Calculated properties

crystal  symmetry  system  method  remark  result
amorphous mixed oxide of indium, gallium and zinc in the atomic proportions 2:3:1  -  O atom (neighbours Ga at 1.84 Å (which has 4 O), Ga at 1.95 Å (4 O), In at 2.12 Å (6 O); 2.35 Å from the defect) at interstitial H (charge -1; as H on metal; nearest metals Zn at 1.6 Å, Ga at 1.7 Å, Ga at 3.2 Å, Ga at 3.5 Å and Zn at 3.6 Å)  r²SCAN ΔSCF  not checked against measurements; a learned potential made the glass; usually not the lowest form at this charge; without the cell's charged background, about 0.2 eV higher per unit of positive charge  oxygen 1s core-level binding energy minus its mean value in the film without defects -0.45 eV
the reaction Mo(HI)(NH)I* → Mo(NH)I* + HI* on Mo/N-terminated β-Mo2N(001)  -  -  optB88-vdW//rev-vdW-DF2  the same calculation in rev-vdW-DF2 missed its lab check; the program warned about an electronic state  intrinsic activation energy of the surface step, from the adsorbed reactant 0.03 eV
amorphous In-Ga oxide (In:Ga = 1:1)  -  O atom (bonded to 3 In; 3.23 Å from the defect) at an O vacancy holding one H (charge -1; as H on metal; the missing O was bonded to 3 In and 1 Ga; nearest metals Ga at 1.9 Å, In at 2.4 Å, In at 2.6 Å, In at 2.7 Å and In at 3.1 Å)  r2SCAN  not checked against measurements; a learned potential made the glass; it may ionize in a larger cell; metals trap two of the electrons, and in HSE06 such forms are almost never as stable as charge +1; includes a lasting rearrangement of the glass; without the cell's charged background, about 0.2 eV higher per unit of positive charge; with the core hole its sign may differ  initial-state chemical shift of the O 1s binding energy from its mean in the defect-free film -0.38 eV; initial-state contribution to the O 1s binding energy shift, referenced to the same atom with no defect present 0.06 eV
outward migration of hydrogen at W(100)  -  from the preferred subsurface site in the top 2.15 Å to the preferred adsorption site, at 1.2 H atoms per nm², without tunneling  r²SCAN+rVV10 + harmonic transition-state theory on rescaled rev-vdW-DF2 geometries and vibrations  the same calculation in rev-vdW-DF2 missed its lab check; almost no barrier, so only a formal rate  log₁₀(k/s⁻¹) at 200 °C 13.0; log₁₀(k/s⁻¹) at 300 °C 13.1; log₁₀(k/s⁻¹) at 400 °C 13.1
TaC  Fm-3m  P trapped at a vacancy of C, P next to 6 Ta  RPBE on rescaled r²SCAN geometries  not checked against measurements; the small cell strains the interstitial, raising its energy  Eb of interstitial P to the vacancy (no ZPE, Eb > 0 for attraction) 5.12 eV; zero-point-corrected vacancy binding energy E_bind of interstitial P (ZPE from r2SCAN, positive when binding is favorable) 5.12 eV
amorphous gallium zinc oxide with an atomic Ga:Zn ratio of 1:2  -  H atom (of a hydroxyl; nearest O at 0.980 and 2.31 Å; its O has Ga at 1.91 Å (which has 4 O), Zn at 2.06 Å (4 O), Zn at 2.15 Å (4 O)) at interstitial H (charge -1; as a hydroxyl; nearest metals Ga at 2.4 Å, Zn at 2.4 Å, Zn at 2.5 Å, Zn at 2.6 Å and Zn at 2.7 Å)  HSE06 on r²SCAN geometries  such values missed their lab check, which had only other elements; a learned potential made the glass; metals trap two of the electrons, and in HSE06 such forms are almost never as stable as charge +1  ²H C_Q 0.256 MHz; EFG tensor asymmetry 0.06
CH2C(CH2)NH adspecies on the Al termination of NiAl(100)  -  -  rev-vdW-DF2  -  shortest C-Al distance (adsorbate C, surface Al) 2.16 Å; shortest N-Al distance (adsorbate N, surface Al) 2.05 Å; internal C-H bond length of the adsorbate 1.09 Å; C–C bond length in the adsorbate 1.42 Å; internal C-N bond length of the adsorbate 1.45 Å; internal N-H bond length of the adsorbate 1.03 Å
gallium(III) nitride  -  As(N)–Sc(Ga) complex, charge +2, spin 1, about Cs symmetry, nucleus: Sc with 4 N at 2.04 to 2.26 Å, 1 As at 2.52 Å and 3 Ga at 2.73 Å, part of the defect, 2.52 Å from the atom with the most spin  r²SCAN on HSE06 geometries  transition-metal guests' couplings missed their lab check  isotropic component of the ⁴⁵Sc hyperfine interaction -12.2 MHz; axial ⁴⁵Sc HFC parameter b (A∥ = A_iso + 2b) -1.00 MHz
bare Rh(111)  -  band of the in-plane vibration of H bonded to three Rh (the lower in wavenumber of 2 such; one mode per cell) at the reacting site after the step N2H4 → NHNH2* + H* (N2H4 dissociates at a bond to H), 1.0 nm² cell  r²SCAN+rVV10  such values missed their lab check in r2SCAN+rVV10; the product may have lower forms  ω_harm 759 cm^-1; ω_harm (D in place of H) 537 cm^-1
amorphous indium gallium oxide with an atomic In:Ga ratio of 3:1  -  O atom (bonded to 4 In; 2.74 Å from the defect) at interstitial H (charge -1; as H on metal; nearest metals In at 1.8 Å, In at 2.1 Å, In at 2.8 Å, In at 2.9 Å and In at 3.5 Å)  HSE06 on r²SCAN geometries  such values missed their lab check; a learned potential made the glass; usually not the lowest form at this charge  C_Q (e²qQ/h) of ¹⁷O 3.45 MHz
surface reaction CH4* → CH3* + H* on CoAl (110), Al/Co-terminated, carrying 7.7 CH3 per nm² beforehand  -  lateral cell area: 0.91 nm²  optB88-vdW//rev-vdW-DF2  not checked against measurements; the program warned about an electronic state  ΔrE for separately adsorbed species 0.90 eV
N2H4* → NH2NH* + H* on Ru(0001) precovered with 5.9 Cl/nm²  -  lateral cell area: 1.02 nm²  optB88-vdW//rev-vdW-DF2  the same calculation in rev-vdW-DF2 missed its lab check on clean surfaces' barriers; any barrier to entering the layer is left out  ETS relative to the gas-phase reactant -0.63 eV
the reaction HfHCp(NH)* → HfH(Cp)* + NH* on Hf/N-terminated HfN(100)  -  -  RPBE//rev-vdW-DF2  -  intrinsic activation energy of the surface step, from the adsorbed reactant 2.09 eV
gas-phase protolysis Ru(CH2CHCH2)2(cod) + HCOOH → Ru(CH2CHCH2)(HCOO)(cod) + CH3CHCH2  -  cod: 1,5-cyclooctadiene  PW6B95-D3(BJ)//ωB97X-D3(BJ)  the same calculation in ωB97M-V missed its lab check on activation energies; part of the path wasn't followed, so the barrier may be higher; a far lower saddle may exist  298 K activation enthalpy for the singlet channel measured from the separated-reactant asymptote 44.9 kJ mol⁻¹
amorphous In2O3 (a-In2O3)  -  In atom (bonded to 5 O; to 6 O without the defect; 2.25 Å from the defect) at an O vacancy (charge 0; the missing O was bonded to 4 In; nearest metals In at 1.7 Å, In at 2.2 Å, In at 2.3 Å, In at 2.6 Å and In at 3.8 Å)  HSE06 on r²SCAN geometries  such values missed their lab check, which had only other elements; a learned potential made the glass; it may ionize in a larger cell; includes a lasting rearrangement of the glass  ¹¹⁵In quadrupolar coupling constant C_Q -269 MHz
O interstitial in amorphous In-Ga-Zn-O (In:Ga:Zn = 3:1:2)  -  avg. over sites  r²SCAN + transition-state theory  a learned potential made the glass; not checked against measurements; it may sooner change its charge at some sites; a lower hop is often missed; leaves out hops that are too fast for the theory, which lowers the mean  log10 of the excess O²⁻ hopping rate in s⁻¹ over the lowest barrier, charge state -2, at 100 °C 3.7; log10 of the excess O²⁻ hopping rate in s⁻¹ over the lowest barrier, charge state -2, at 250 °C 6.3; log10 of the excess O²⁻ hopping rate in s⁻¹ over the lowest barrier, charge state -2, at 400 °C 7.7
alpha-aluminium oxide  -  point defect Cu(Al), charge-neutral, N↑ − N↓ = 2  HSE06 (partly with r²SCAN force constants) + T-matrix  not checked against measurements; leaves out scattering by the defect's spin or reorientation  first (lowest) phonon-scattering resonance frequency, from phase shifts, whether sharp or broad 11 THz
hydrogenated amorphous carbon (a-C:H) with 36% H (modelled as C96H54)  -  reaction C=C + NH3 → C(NH2)-CH of one molecule with one C=C bond, at one 1.35 Å bond picked for a low transition state and for a low product, with the attacked C bonded to 1 H and 2 C, and the double bond's other C to 1 H and 2 C at angles of 118° and 126° to the bond  r²SCAN+rVV10  this method missed its lab check on reaction energies; the glass is a bond-switching model  ΔrE relative to the infinitely separated molecule and glass, negative if exoergic -1.06 eV
wurtzite ZnO  P63mc  Tc on Zn's site, charge +1, spin 2, about Cs symmetry, nucleus: Zn with 4 O at 1.93 to 2.03 Å, 2.99 Å from the atom with the most spin, mean of 2 alike  DD-PBE0 on HSE06 geometries  the isotropic part lacks core polarization  a_iso(⁶⁷Zn) 3.79 MHz; ⁶⁷Zn anisotropic hyperfine constant b (A∥ = a + 2b) 0.14 MHz
mono-F diamond(100)-(2×1), one F per dimer atom  -  etch step (*C)2(*CF)CF + F(g) → (*C)2CF2 + *CF• (F• breaking the C-C dimer bond), A = 1.01 nm² per surface cell  RPBE//r²SCAN+rVV10  not checked against measurements  E_ads before reaction (negative = bound) -0.02 eV; ΔE from the separated reactants to the product 2.17 eV
an SnS-type monolayer of SiGeSe2 (Si and Se above, Ge and Se below)  -  in a form with no polar shift, on the polar form's lattice  LDA  not checked against measurements; the gap closes, so it's sensitive to the k-mesh  energy relative to the polar phase 55.11 meV per 4-atom cell
amorphous HfO2 with 6.7 OH groups/nm²  -  surface O atom (bonded to 2 Hf, and to Ta of the adsorbate; 1.0 Å below the adsorbate-free surface's top heavy atom) beside the adsorbed product of the step O-H* + Ta(NtBu)(NEt2)3 → O-Ta(NtBu)(NEt2)2* + HNEt2, coverage = 0.84/nm2  r²SCAN on r²SCAN+rVV10 geometries  one small patch, and a learned potential made the glass; the product may have lower forms  net Bader charge of the oxygen atom in the ground state -1.31 e; O Bader charge (core-hole state, incl. hole charge) -0.79 e
α-cristobalite SiO2(101) with 4.9 single silanols per nm²  -  band of the symmetric C-H stretch of CH3 bonded to Si (3 modes per cell) at the reacting site after the step O-H* + SiMe3(NMe2) → O-SiMe3* + HNMe2, 1.6 nm² cell  r²SCAN+rVV10  such values missed their lab check in r2SCAN+rVV10; the product may have lower forms  intensity-weighted mean harmonic frequency 3002 cm^-1; anharmonicity-corrected wavenumber (Morse model) 2875 cm^-1; ω_harm (D in place of H) 2156 cm^-1
non-crystalline Zr2Al2O7  -  one H2 molecule, at one cell's bottleneck, in a ring of 3 Al, 2 Zr and 5 O atoms, centred 1.17 Å from the nearest atom of the undisturbed glass, closest contact H to O 1.74 Å  r²SCAN on r²SCAN+rVV10 geometries  not checked against measurements; a learned potential made the glass; bonds of the glass change; for the intact gas, which may also react with the glass; a lower path may be missing  permeation activation energy EP (maximum along the most favorable pathway through the glass, measured from the free gas) 2.27 eV; diffusion energy barrier ΔE_diff (top of the easiest pathway through the glass, with the lowest-energy site as zero) 2.02 eV